VFe₅Al₂ [R-3m, no. 166] by MACE-MPA-0 (machine-learned potential) -> volume 11.9 A^3/atom
TiNbAl₆ [Cmme, no. 67], under an applied pressure of 2 GPa by r2SCAN -> volume 15.4 A^3/atom
C₄H₂₀B₄Cl₂N₂O₆ [P-1, no. 2], uniaxially strained by +1.6% along [010] by GW (G0W0 from r²SCAN) -> calculated min. direct gap 7.215 eV
BaHfN₂ [P4/nmm, no. 129] by PBEsol -> elastic modulus C33 140.9 GPa, elastic modulus C44 33.64 GPa, Poisson's ratio (Voigt–Reuss–Hill average) 0.334, aggregate compressional wave velocity VP 4.593 km s⁻¹, speed of sound (shear waves, polycrystal) 2.295 km s⁻¹, Debye characteristic temperature from elastic data 295.4 K